Within LDA on rescaled PBEsol geometries, the step along [01-1] (that of faces tilted towards (111)) on the (211) surface of Mo (Im-3m) (unreconstructed, one layer high) (remark: not checked against measurements; not converged with the slab's thickness or the k-mesh; not resolved from the numerical error) is found to have a prefactor A of the repulsive energy per unit length A/w² between steps a distance w apart of -391 meV Å.

heavily oxygen-doped AlN (P63mc, 6.25% of the nitrogen replaced, 3.0×10²¹ dopant atoms/cm³) (neutral dopants in a periodic supercell, undoped r2SCAN lattice parameters, without SOC) was studied in HSE06 on r2SCAN geometries (remark: not checked against measurements; its carriers are neither clearly free nor bound), where its shift of the valence band maximum on doping, referenced to the host atomic cores equals -0.142 eV, its Bloch spectral weight of the VB edge equals 96 % and its oxygen character of the valence band edge equals 1.5 %.

Within r2SCAN+rVV10, the band of the Hf-O stretch of OH bonded to Hf (mixed with the Ti-O stretch of O bonded to C, Hf and Ti; Hf-O stretch of O bonded to Hf and Ti; 2 modes per cell) at the reacting site after the step Hf-O-H* + Ti(OMe)4 → Hf-O-Ti(OMe)3* + MeOH (earlier: HfCl4 binds at O-H and loses Cl as HCl, then H2O replaces the grafted group's Cl with OH, releasing HCl (three times)) on α-cristobalite SiO2(101) with a single-silanol density of 4.9 nm⁻² (supercell cross-section 1.6 nm²) (remark: the product may have lower forms) is found to have a mean bond distance of the stretching bonds of 2.046 angstrom and a k_∥ (Cartesian, interatomic, along the bond) of 11.9 eV/Å².

the reactant complex of the gas-phase protolysis MoO2(acac)2 + (CH3)3CNH2 → MoO2((CH3)3CNH)(acac) + Hacac (singlet; Hacac: acetylacetone (enol), acac: acetylacetonate) was studied in ωB97M-V//ωB97X-D3(BJ) (remark: not checked against measurements), where its relative enthalpy at 298 K (vs. separated reactants) equals -31.1 kJ/mol.

Within HSE06 + transition-state theory with a kT/h prefactor, a Ga dangling bond (back-bonds to two As and one O) near Al2O3 on In0.5Ga0.5As(001) with a cation-terminated surface (0.5 Å into the In0.5Ga0.5As from interface 1, the upper cation-terminated (001) face of In0.5Ga0.5As against Al2O3, total charge 0, reaction: among the atoms of Ga• + NH3, a step that breaks N-H and forms Ga-H and Al-O) (remark: one path at one site in one model; a more direct path may be much lower; an end point may not be fully relaxed; the path dips below its end; the products have a lower arrangement; not checked against measurements) is found to have a log10 of the backward rate constant in s⁻¹, including ZPE correction, at 125 °C of 9.6 and a log10 of the backward rate constant in s⁻¹, including ZPE correction, at 400 °C of 11.2.

(CH3)3CNH2 adsorbed on Ru(0001) precovered with 9.8 O per nm² (1.02 nm² cell) was studied in optB88-vdW//rev-vdW-DF2 (remark: the same calculation in rev-vdW-DF2 missed its lab check on clean surfaces), where its binding energy to the surface (negative if bound) equals -1.80 eV and its change in adsorption energy relative to the clean surface (positive = weaker binding) equals -0.31 eV.

the reaction HCN* → CN* + H* on Al/Ir-terminated IrAl(110) precovered with 15.6 Al per nm² (1.02 nm² cell) was studied in rev-vdW-DF2, where its length of the breaking C-H bond in the transition state equals 1.74 angstrom, its magnitude of the TS imaginary frequency with the slab atoms held fixed equals 1051 cm⁻¹ and its zero-point energy correction to the forward activation energy equals -0.15 eV.

the gas-phase ligand exchange Ir(CH2CHCHCH2)Cp + AlCl3 → Ir(CH2CHCHCH2)Cl + AlCpCl2 was studied in r2SCAN-D4//ωB97X-D3(BJ) (remark: not checked against measurements), where its enthalpy change at 298 K from the separated reactants to the singlet activated complex of step 1 of 2 equals 6.9 kJ/mol.

An O atom (bonded to 1 In and 2 Ga; 3.85 Å from the defect) at an O vacancy holding one H (charge -1; as H on metal; the missing O was bonded to 3 Ga; nearest metals Ga at 1.6 Å, In at 2.2 Å, Ga at 2.3 Å, Ga at 2.9 Å and Ga at 3.4 Å) in a-In-Ga-O (cation ratio In:Ga = 1:2) was studied in r²SCAN (remark: such values missed their lab check; a learned potential made the glass; metals trap two of the electrons, and in HSE06 such forms are almost never as stable as charge +1), where its oxygen-17 quadrupolar coupling C_Q equals 5.45 MHz and its quadrupolar asymmetry equals 0.56.

oxygen vacancy (V_O) in amorphous indium gallium zinc oxide with In:Ga:Zn = 3:1:1 was studied in HISS (remark: a learned potential made the glass; not checked against measurements), where its standard deviation over samples of the long-range migration barrier from the deepest site, charge +2 equals 0.28 eV.

Within PBEsol, perovskite BaTiO3 with 1 Ti replaced by Ce in a supercell of 8 formula units (relaxed to zero stress, R3m symmetry) (remark: not checked against measurements) is found to have a min. optical phonon freq. at Γ (40 atoms/cell, no NAC) of 80 cm⁻¹ and a maximum zone-center optical frequency ω_max for the 40-atom cell excluding LO-TO splitting of 793 cm⁻¹.

Within RPBE//rev-vdW-DF2, SiHI2 adsorbed on Si-terminated Mo3Si(110) precovered with 17.7 Mo per nm² (1.35 nm² cell) (remark: the same calculation in rev-vdW-DF2 missed its lab check on clean surfaces; an adsorbed state may be short-lived) is found to have a formation energy (gas-phase references: HI, SiH4, H2) of -3.54 eV.

Within r2SCAN ΔSCF, an O atom (neighbours Ga at 1.84 Å (which has 4 O), Ga at 1.85 Å (4 O), Ga at 2.11 Å (6 O); 3.77 Å from the defect) at an O vacancy (charge +2; the missing O was bonded to 3 Ga; nearest metals Ga at 1.6 Å, Ga at 2.5 Å, Ga at 2.7 Å, Ga at 3.2 Å and Ga at 3.3 Å) in amorphous form of Ga2O3 (remark: not checked against measurements; a learned potential made the glass; without the cell's charged background, about 0.2 eV higher per unit of positive charge) is found to have an O 1s binding energy relative to the average for oxygen in the defect-free film of 0.08 eV.

*HCHO → *HCO + *H on CH2CHCH2*-precovered Ir(111), 2.9 CH2CHCH2* nm⁻² (cell cross-section 1.03 nm^2) was studied in r2SCAN+rVV10//rev-vdW-DF2 (remark: the same calculation in rev-vdW-DF2 missed its lab check on clean surfaces' barriers; the saddle is mainly another motion than the bond's breaking), where its energy barrier for the surface reaction from the adsorbed initial state equals 0.10 eV and its E_a of the reverse step, with the products adsorbed apart as the reference equals 0.84 eV.

Within r2SCAN+rVV10, atomic N adsorbed on bare zinc-blende ZnS(110) (θ = 0.82 nm⁻²) (remark: a bond of the surface opens) is found to have a total Bader charge summed over the adsorbate atoms, net of nuclear charge of -1.30 e, a vacuum energy level shift on adsorption of -0.01 eV and an absolute net spin population of the adsorbate from Hirshfeld analysis of 0.48 μ_B.

an extra Cl atom in amorphous W64B20N16 (mean over cells, without zero-point energy) was studied in r²SCAN (remark: not checked against measurements; a most stable site has a host atom moved to another place, and a lower one may have been missed; an unconverged hop may be higher; leaves out a cell with no converged saddle; for H in metallic glasses such barriers are mostly above the measured ones; a learned potential made the glass), where its diffusion energy barrier equals 4.59 eV.